DFT results

clean monoclinic HfO2(-111) surface, surface Hf atom (bonded to 6 O, and to O of the adsorbate; 0.9 Å below the adsorbate-free surface's top heavy atom; one of 3 alike) beside reacted dicobalt hexacarbonyl tert-butylacetylene (rearranged), adsorbed at a surface density of 0.76 × 10¹⁴ per cm² / HSE06 ΔSCF on r2SCAN+rVV10 geometries (remark: its lab check passed, but had no case like this; other products may be lower; less sure, as electrons probably drifted into a level that the hole pulls down; less sure for a transition metal in a compound) / core-level Hf 4f7/2 binding-energy shift (relative to the substrate's own line) 0.16 eV
(0001) face of beta-Si3N4 bearing 6.0 OH and 6.0 NH species per square nanometre, Hf atom (in C12H33HfN4; bonded to 4 N, and to O of the surface) of reacted Hf(NEtMe)4 (turned into C12H33HfN4 (with H from the slab, on O)), adsorbed at a surface density of 0.67 × 10¹⁴ per cm² / PBEsol ΔSCF on r2SCAN+rVV10 geometries (remark: not checked against measurements; the surface is metastable, as it has a lower form; other products may be lower; less sure for a transition metal in a compound) / core-level Hf 4f7/2 binding-energy shift (relative to Hf bonded to 4 N in gaseous Hf(NEtMe)4) 1.17 eV
clean (100)-oriented TiN surface, Hf atom (bonded to 4 N, and to N of the surface) of intact adsorbed Hf(NEtMe)4, adsorbed at a surface density of 0.56 × 10¹⁴ per cm² / RPBE ΔSCF on r2SCAN+rVV10 geometries (remark: not checked against measurements; less sure for a transition metal in a compound) / core-level Hf 4f7/2 binding-energy shift (relative to Hf bonded to 4 N in gaseous Hf(NEtMe)4, after adding the adsorbate-free surface's work function) -1.35 eV
amorphous Al2O3 with 7.2 OH per nm², Hf atom (bonded to 4 O, and to 2 O of the surface) of intact adsorbed Hf(OtBu)4, coverage 0.45 per nm² / r2SCAN ΔSCF on r2SCAN+rVV10 geometries (remark: not checked against measurements; one small patch, and a learned potential made the glass; the surface is metastable, as it has a lower form; partly dissociated, with a bond stretched by over 18%; a bond of the surface opens; less sure for a transition metal in a compound) / core-level Hf 4f7/2 binding-energy shift (relative to Hf bonded to 4 O in gaseous Hf(OtBu)4) 0.47 eV / initial-state part of the Hf 4f7/2 shift (relative to Hf bonded to 4 O in gaseous Hf(OtBu)4) 1.19 eV / final-state (screening) part of the Hf 4f7/2 shift (relative to Hf bonded to 4 O in gaseous Hf(OtBu)4) -0.72 eV
bare rutile-phase TiO2 (110) substrate, Hf atom (in C6H18HfN3; bonded to 3 N, and to 3 O of the surface) of reacted Hf(NMe2)4 (split into C6H18HfN3 (on O and Ti) and C2H6N (on Ti)), adsorbed at a surface density of 0.87 × 10¹⁴ per cm² / PBEsol ΔSCF on r2SCAN+rVV10 geometries (remark: not checked against measurements; other products may be lower; less sure for a transition metal in a compound) / core-level Hf 4f7/2 binding-energy shift (relative to Hf bonded to 4 N in gaseous Hf(NMe2)4) 1.76 eV
amorphous Ta2O5 with 4.7 OH per nm², Hf atom (in C8H26HfN4; bonded to 4 N, and to 2 O of the surface) of reacted Hf(NMe2)4 (turned into C8H26HfN4 (with H2 from the slab, on O)), coverage 0.79 per nm² / r2SCAN ΔSCF on r2SCAN+rVV10 geometries (remark: not checked against measurements; one small patch, and a learned potential made the glass; the surface is metastable, as it has a lower form; other products may be lower; less sure for a transition metal in a compound) / core-level Hf 4f7/2 binding-energy shift (relative to Hf bonded to 4 N in gaseous Hf(NMe2)4) 0.80 eV / initial-state part of the Hf 4f7/2 shift (relative to Hf bonded to 4 N in gaseous Hf(NMe2)4) 1.69 eV / final-state (screening) part of the Hf 4f7/2 shift (relative to Hf bonded to 4 N in gaseous Hf(NMe2)4) -0.89 eV
(100)-oriented Si0.5Ge0.5 with a bare surface (tilted dimers, p(2×2) superstructure), Hf atom (in C9H17HfN2; bonded to 2 N and 5 C, and to Ge of the surface) of reacted HfCp(NMe2)3 (split into C9H17HfN2 (on Ge) and C2H6N (on Si)), adsorbed at a surface density of 0.82 × 10¹⁴ per cm² / HSE06 ΔSCF on r2SCAN+rVV10 geometries (remark: not checked against measurements; one random arrangement of the alloy; other products may be lower; less sure for a transition metal in a compound) / core-level Hf 4f7/2 binding-energy shift (relative to Hf bonded to 3 N and 5 C in gaseous HfCp(NMe2)3) -0.02 eV